First-principles data

We ran hybrid DFT (HSE06) on Pb1 Te4 Zn3 [P$\bar{4}$3m] and found that its volume is 33.4 Å³/atom.